Computed values

compound; case; theory; remark; result
amorphous Si2N2O with surface densities of 1.7 NH2, 3.4 OH and 3.4 NH per nm²; "F atom (bonded to Hf; accepting an H bond from O; one of 2 alike) of intact adsorbed HfF4, θ = 0.85 nm⁻²"; PBEsol ΔSCF on r2SCAN+rVV10 geometries; "not checked against measurements; one small patch, and a learned potential made the glass; the surface is metastable, as it has a lower form"; E_B(F 1s) − E_B(F 1s, F bonded to Hf in HfF4 gas) -2.82 eV
α-cristobalite SiO2(101) with 4.9 single silanols per nm²; "F atom (in F4P; bonded to P; F-P 1.60 Å; one of 2 alike) of reacted PF5 (split into F4HOP (with OH from the slab, with no bond to the surface) and F (on Si)), coverage 0.61 per nm²"; r2SCAN ΔSCF on r2SCAN+rVV10 geometries; "not checked against measurements; other products may be lower"; "F 1s CLS relative to gas-phase PF5 (F bonded to P, averaged over 5 atoms) -2.22 eV; initial-state part of the F 1s BE shift, referenced to F bonded to P in gaseous PF5, mean over 5 such atoms -1.48 eV; final-state relaxation contribution to the F 1s core-level binding-energy shift vs. gaseous PF5 (F bonded to P, mean over 5 such atoms) -0.74 eV"
bare (0001)-oriented β-Si3N4 surface; "F atom (in F2S; bonded to S; F-S 1.54 Å) of reacted SF6 (split into F2S (on N) and 4 × F (on Si)), θ = 0.67 nm⁻²"; r2SCAN ΔSCF on r2SCAN+rVV10 geometries; "not checked against measurements; the surface is metastable, as it has a lower form; other products may be lower"; "E_B(F 1s) − E_B(F 1s, F bonded to S in SF6 gas) -1.25 eV; initial-state term of ΔE_B(F 1s) relative to F attached to S in SF6 gas 0.50 eV; final-state relaxation contribution to the F 1s chemical shift from fluorine bonded to sulfur in the free SF6 molecule -1.75 eV"
hydroxylated β-Ga2O3(010) (5.8 terminal OH/nm², 5.8 bridging OH/nm²); "F atom (in F6Mo; bonded to Mo, and to Ga of the surface; accepting an H bond from O; one of 2 alike) of reacted MoF6 (split into F5MoO (with O from the slab, on Ga) and F (on Ga)), θ = 0.73 nm⁻²"; PBEsol ΔSCF on r2SCAN+rVV10 geometries; "not checked against measurements; other products may be lower"; E_B(F 1s) − E_B(F 1s, F bonded to Mo in MoF6 gas) -3.44 eV
clean (001)-oriented monoclinic HfO2 surface; "F atom (bonded to W, and to Hf of the surface; F-W 2.15 Å, F-surface Hf 2.13 Å) of intact adsorbed WF6, θ = 0.95 nm⁻²"; PBEsol ΔSCF on r2SCAN+rVV10 geometries; "not checked against measurements; the surface is metastable, as it has a lower form; at best metastable, as a reacted form is lower; a bond of the surface opens"; E_B(F 1s) − E_B(F 1s, F bonded to W in WF6 gas) -2.17 eV
hydroxyl-covered monoclinic ZrO2(-111) with a bridging OH density of 4.5 × 10¹⁴ cm⁻²; "F atom (bonded to B, and to Zr of the surface; accepting an H bond from O; one of 2 alike) of intact adsorbed BF3, θ = 0.75 nm⁻²"; r2SCAN ΔSCF on r2SCAN+rVV10 geometries; "not checked against measurements; a bond of the surface opens"; "E_B(F 1s) − E_B(F 1s, F bonded to B in BF3 gas) -3.68 eV; initial-state term of ΔE_B(F 1s) relative to F attached to B in BF3 gas -1.28 eV; final-state relaxation contribution to the F 1s chemical shift from fluorine bonded to boron in the free BF3 molecule -2.40 eV"